cubic Al8IrCo15Ta8 [F-43m]
functional: DFT-r2SCAN
density of electronic states g(E) within roughly 0.4 eV on either side of the Fermi level: 0.202 states/eV per atom
near-E_F spin polarization: 98.53 %
max. atomic spin moment m_s: 1.254 μ_B

orthorhombic Al8Ir4CuFe [Pmmm]
functional: DFT-PBEsol
mean atomic volume: 14.5 A^3/atom